Formula, Space group, Case, Method, Remark, Result
hcp Ru(0001) / Si-terminated fluorite CoSi2(111) junction, -, "bottom-to-top order, commensurate at 16:9 surface unit cells, ≤2.1% strain, close-packed directions aligned", DFT (r2SCAN), an idealized interface, "interlayer separation at the Ru/CoSi2 interface, Ru underneath 1.92 angstrom; closest Ru–Si contact across the lower Ru/upper CoSi2 interface 2.27 angstrom; closest Ru–Co contact across the lower Ru/upper CoSi2 interface 2.73 angstrom"
Ti occupying a single Si vacancy 3.1 Å below the δ-Ni2Si(100) surface with Ni termination, -, b < a < c setting, r2SCAN+rVV10 on rescaled rev-vdW-DF2 geometries, the same calculation in rev-vdW-DF2 missed its lab check on pure metals, energy change on moving the impurity to this site from an equivalent site 3.5 Å below the surface -0.03 eV
the 180° domain wall on (11-20) in wurtzite Al0.917Sc0.042B0.042N, -, "the armchair inversion boundary, one random arrangement of 240 sites", r2SCAN on r2SCAN+rVV10 geometries, not checked against measurements, domain wall formation energy per unit area 269 mJ/m²; average Peierls-type barrier for one-step motion of a flat domain wall 276 mJ/m²
substitutional Ge at the Mo site 2.3 Å below the Mo/Si-terminated (110) surface of tetragonal MoSi2, -, -, rev-vdW-DF2, "metastable, as a structure with a displaced host atom lies lower", h_Ge above the clean-surface top atomic plane -1.55 angstrom; off-site displacement of Ge 0.76 angstrom; Ge–Si NN distance 2.61 angstrom; Ge–Mo NN distance 2.69 angstrom; QTAIM charge of Ge -0.06 e; maximum displacement of the host atoms 0.68 angstrom
monoclinic HfO2, -, "Mo interstitial defect (Mo_{i}), charge -3, spin 1/2, about C1 symmetry, nucleus: Hf with 7 O at 2.04 to 2.25 Å, 4.4 Å from the atom with the most spin", hybrid DFT (HSE06), "hardly checked against measurements for such a metal; this charge is never the stable one; the orbital term is left out, and may be large; the isotropic part lacks core polarization", A_iso(¹⁷⁷Hf) 11.8 MHz; dipolar ¹⁷⁷Hf hyperfine coupling constant T (A∥ = a_iso + 2T) 0.65 MHz
gaseous SiF4(PMe3), -, name: tetrafluoro(trimethylphosphine)silicon, ωB97M-V without VV10//ωB97X-D3(BJ), -, μ 7.07 D
the gas-phase dissociation SnCpCl3⁺ → SnCl3 + Cp⁺, -, -, ωB97M-V//ωB97X-D3(BJ), not checked against measurements, reaction energy for dissociation at 0 K 2.00 eV
sodium–tin neutral-atom pair in isolation, -, energetically lowest electronic state obtained, scalar-relativistic r2SCAN, -, E_HOMO at R = 2 Å -4.18 eV; E_HOMO at R = 2.2 Å -4.08 eV; E_HOMO at R = 2.4 Å -3.89 eV
BaPdAs2, Cmcm, "r2SCAN structure, axes c < a < b", r2SCAN+SOC, -, Sharvin conductance per unit area through the (001) plane 0.387 ×10¹⁵ S/m²; Sharvin conductance per unit area through the (100) plane 0.321 ×10¹⁵ S/m²; Sharvin conductance per unit area through the (010) plane 0.149 ×10¹⁵ S/m²; Sharvin conductance per unit area through the (110) plane 0.313 ×10¹⁵ S/m²; Sharvin conductance per unit area through the (101) plane 0.380 ×10¹⁵ S/m²; Sharvin conductance per unit area through the (011) plane 0.378 ×10¹⁵ S/m²
second transition state in the aqueous cleavage of the Si-O bond of Si(OH)2F-OSi(OH)3 (a cluster model of SiO2) by H2O2 (keeping its O-O bond), -, "3 further explicit waters, etchant at 1 mol/L, associative path; at this point: H transfer", ωB97M-V/SMD//B3LYP-D4, -, Si–O(leaving group) Wiberg bond index 0.45; IAO charge on the central Si atom 1.91 e; net atomic charge of the leaving O from IAO population analysis -0.91 e
C, Fd-3m, "substitutional Rh dopant (Rh_{C}), [defect] = 1×10²⁰ cm⁻³, q = +1, ignoring scattering from mobile carriers", r2SCAN + T-matrix and Boltzmann transport, this method missed its lab check on dopants that give free carriers, lattice thermal conductivity at 300 K with defect scattering from the mass difference only 544 W m⁻¹ K⁻¹; lattice thermal conductivity at 300 K with defect scattering from force-constant changes only 994 W m⁻¹ K⁻¹
adsorbed platinum cluster of 5 atoms on the clean Ti-terminated TiN(111) surface, -, "lowest total energy among the structures sampled, no cluster-surface reaction", r2SCAN+rVV10, "this method missed its lab check; a larger cell may hold a lower, longer shape; the slab's magnetism may be an artefact", per-atom dissociation energy of the supported cluster into isolated adatoms 0.17 eV; ΔE for detaching one adatom to infinite separation on the surface 0.29 eV; energy per atom above the bulk-metal reference -1.19 eV; binding energy per atom relative to free atoms (positive = bound) 7.30 eV; fragmentation energy into adsorbed clusters of 3 and 2 atoms 0.46 eV
"indium gallium oxide (amorphous, 1 In per 1 Ga)", -, "O atom (bonded to 1 In and 2 Ga; 3.60 Å from the defect) at interstitial H (charge +1; as a hydroxyl; nearest metals Ga at 2.5 Å, Ga at 2.7 Å, In at 2.7 Å, In at 2.7 Å and Ga at 2.8 Å)", LAK on r2SCAN geometries, such values missed their lab check; a learned potential made the glass, electric quadrupole coupling constant C_Q of the O-17 nucleus 4.96 MHz
Li2CuP, P6_3/mmc, at the r2SCAN equilibrium geometry, DFT-PBEsol, -, Sharvin conductance per unit area through the (0001) plane 0.0882 ×10¹⁵ S/m²; Sharvin conductance per unit area through the (10-10) plane 0.218 ×10¹⁵ S/m²; Sharvin conductance per unit area through the (11-20) plane 0.219 ×10¹⁵ S/m²; Sharvin conductance per unit area through the (10-11) plane 0.205 ×10¹⁵ S/m²
reaction Ru(CH3)Cp(CO)2(g) + chd(g) → Ru(s) + C6H6(g) + CpH(g) + 2 CO(g) + CH4(g), -, "chd: 1,3-cyclohexadiene", rev-vdW-DF2, "this method missed its lab check, putting depositions too far uphill", "electronic reaction energy ΔE_r 0.77 eV; thermodynamic driving force as ΔG of reaction at 200 °C, each gas at 1 bar -1.40 eV; thermodynamic driving force as ΔG of reaction at 300 °C, each gas at 1 bar -1.81 eV; thermodynamic driving force as ΔG of reaction at 400 °C, each gas at 1 bar -2.21 eV"
gas-phase dissociative ionization e⁻ + Me2NNH2 → NMe2⁺ + NH2 + 2 e⁻, -, "parent molecule: 1,1-dimethylhydrazine", CCSD(T)//ωB97X-D3(BJ), "a ground state's spin is unsure; the ion is taken intact, though it has a lower isomer", 0 K thermochemical threshold energy 11.52 eV
cobalt segregated at the Cu(111)∥N-terminated wz-AlN(000-1) coincidence interface, -, "one impurity atom per 0.72 nm², near-coincidence match of 13:9 surface cells, in-plane rotation 13.9°, misfit accommodated by straining AlN -2.2% and -2.2%", DFT (r2SCAN), "this method missed its lab check; an idealized interface, with no sites tried inside the AlN; the fracture surfaces are metastable; the conductor would break within itself first", "Rice-Wang ΔW_sep per solute, solute retained on the cleaved Cu surface (< 0 embrittling) 0.26 eV; ΔW_sep (solute on the Cu fracture surface) 0.06 J m-2"
F dopant at the O site of amorphous In-Ga-O with cation ratio In:Ga = 2:1, -, "for E_F at the conduction band minimum and ½F2 and ½O2 reservoirs, at the oxygen site formerly bound to gallium at 1.92 and 1.94 Å and indium at 2.06 Å", DFT (r2SCAN), a learned potential made the glass; not checked against measurements; one site in one model; in a larger cell the conduction band may take its electrons, formation energy of the defect in the -1 charge state 0.86 eV
"Si(100)-(2×1), with one OH and one H on each dimer, and every OH on the same side of the row", -, "Si atom (in C3H9Si; bonded to 3 C, and to O of the surface) of the adsorbed product of the step O-H* + SiMe3(NMe2) → O-SiMe3* + HNMe2, coverage 0.85 per nm²", PBEsol ΔSCF on r2SCAN+rVV10 geometries, not checked against measurements; the product may have lower forms, Si 2p3/2 CLS (reference: Si bonded to N and 3 C in SiMe3(NMe2) vapor) -0.56 eV
gaseous NiClBr, -, name: bromochloronickel, ωB97M-V//ωB97X-D3(BJ), not checked against measurements, ionization energy without geometry relaxation 10.89 eV; adiabatic electron affinity EA_ad 3.06 eV
"Dy-doped, O-deficient anatase TiO2 (2 Dy_Ti + 1 V_O in 16 f.u.)", -, "energetically preferred among sampled configurations, mechanically free", DFT (LDA), the same calculation in r2SCAN+rVV10 missed its lab check; the rutile cell is partly reconstructed; the rutile cell can't hold a distortion that may lower it; the anatase cell is probably only metastable; these methods wrongly put other TiO2 phases below rutile, total-energy difference (this phase minus rutile) -20.4 meV per formula unit
wurtzite GaN, P63mc, "P on N's site next to interstitial F, charge -1, atom: F with 3 Ga at 1.95 to 2.13 Å, 5 N at 2.34 to 2.47 Å and 1 P at 2.37 Å, part of the defect", PBEsol ΔSCF on r2SCAN geometries, "such values missed their lab check, which had only other elements", F 1s XPS chemical shift vs. F on the N site (q = +2) -3.52 eV
"SiOCH, modeled as methylated amorphous SiO2 with 2.8 Si-CH3 and 1.4 OH per nm²", -, "reaction Si(nBu)(OH)3 → C4H11O3Si* + H* (by O-H scission, opening one of the surface's Si-O bonds; Si(nBu)(OH)3 = butyltrihydroxysilane), supercell area of 1.45 nm²", ωB97M-V//r2SCAN+rVV10, r2SCAN+rVV10 missed its lab check on barriers; one patch of a glass that a learned potential made; the slab may have a lower form, activation energy E_a referenced to the adsorbed state 0.96 eV; saddle-point energy relative to the isolated reactants -0.21 eV
MnP-type NiSi with its (010) face coated by a thin layer of melt-quenched TiN, -, "layer with 44 atoms nm⁻², mean of 2 structures, cell cross-section 114 Å²", r2SCAN + Boltzmann transport, "this method missed its lab check on pure metals; a learned potential made the layer; so thin a layer can crystallize, which makes the result depend on the cell; a lower electronic state was found but not used", "1 − p, with p the Fuchs specularity parameter (0 for specular reflection) 0.907; ⟨Δρ·d⟩ per surface, average over current directions, thick film 19.67 μΩ cm nm; Δρ·d per surface, thick-film limit, I ∥ [100] 15.40 μΩ cm nm; Δρ·d per surface, thick-film limit, I ∥ [001] 23.93 μΩ cm nm"
InGaZnO4, P2/m, "O vacancy complexed with Sn replacing Ga (V_{O}–Sn_{Ga}), cation-ordered model, O sublattice site surrounded by 2 Ga + 2 Zn at 1.99 Å on average, spin moment 0 μB at charge +3 and 1 μB at charge +2, higher-energy local minimum at charge +3", HISS + one-dimensional multiphonon theory with HSE06 coupling, "one charge is never the lowest (negative U); the pair isn't bound at some charges; other routes probably dominate; the repulsion is overstated; such values missed their lab check badly, and real capture can be far faster", "direct non-radiative multiphonon capture cross-section for holes at 300 K, defect initially in charge state +2 4.9e-23 cm²"
gas-phase protolysis Ni(acac)2 + HCl → Ni(acac)Cl + Hacac, -, "Hacac: acetylacetone (enol), acac: acetylacetonate", ωB97X-D3(BJ), -, R_H–Cl (reacting bond in reactant 2) 1.28 angstrom; second-reactant Mayer bond order for the H–Cl bond that undergoes reaction 0.99
polar orthorhombic (Pca21) Hf0.5Zr0.5O2 with Ga on 3.12% of the cation sites and Ta on 3.12% of the cation sites, -, "stress-free, one quasi-random Hf15Zr15GaTaO64 cell, single domain, axis 1 the long one and 3 along the polarization as counted from fluorite", DFT (LDA), not checked against measurements, stiffness tensor element c11 397 GPa; stiffness tensor element c22 398 GPa; stiffness tensor element c33 387 GPa; stiffness tensor element c23 134 GPa; stiffness tensor element c13 124 GPa; stiffness tensor element c12 158 GPa
intermediate species in Si–O bond rupture via HCl attack on Si(OH)3-OSiH3 (a molecular model of SiO2) in aqueous medium, -, "3 further explicit waters, etchant at 1 mol/L, its parts already together, associative path; at this point: adduct", ωB97M-V/SMD//B3LYP-D4, a structure keeps a stray imaginary mode, Si–O(leaving group) Wiberg bond index 0.43; IAO charge on the central Si atom 1.78 e; net atomic charge of the leaving O from IAO population analysis -0.87 e; Si-Cl Wiberg bond order (new bond) 0.57
single Rh adatom at a B-type step on Rh(111) with Ni in every other edge site, -, -, RPBE, the same calculation in r2SCAN+rVV10 missed its lab check on barriers; the program warned about an electronic state; functionals disagree on its spin; the slab's magnetism may be an artefact; the added element's arrangement is assumed, "energy barrier for adatom hops across the upper terrace 0.177 eV; energy barrier for an adatom at the upper step edge to hop down to the lower terrace 0.566 eV; step-descent barrier by exchange, from the upper step edge 0.179 eV"
gaseous MgH(NHMe), -, name: hydrido(methylamido)magnesium, ωB97M-V//ωB97X-D3(BJ), -, cation energy change on optimisation from the neutral molecule's geometry -0.27 eV
clean Ge(100)-p(2×2) surface with asymmetric dimers, -, "C atom (in C9H24HfN3; bonded to 3 H and C; C-C 1.51 Å; one of 2 alike) of the adsorbed product of the step Hf(NEtMe)4 → Hf(NEtMe)3* + NEtMe*, surface concentration Γ = 0.78 nm⁻²", r2SCAN ΔSCF on r2SCAN+rVV10 geometries, "its lab check passed, but had no case like this; the product may have lower forms", "C 1s core-level binding energy (CLBE, from the surface's pre-adsorption vacuum level, aligned to one measured peak) 289.59 eV"
alpha-Al2O3, R-3c, "Nb replacing Al (Nb_{Al}), ground-state structure at each charge state q", DD-r2SCAN, not checked against measurements, "relaxation volume (charge state +2, electron reservoir at the VBM) 9.3 Å³; relaxation volume ΔV_rel of the +2 charge state, Fermi energy at the conduction band edge 25.4 Å³; slope of defect formation energy vs. (001) biaxial tensile strain, charge state +2, Fermi level at VBM -92 meV/%; first derivative of the defect formation energy with respect to tensile strain, [100] uniaxial stress, q = +2, Fermi level pinned at the top of the valence band -32 meV/%"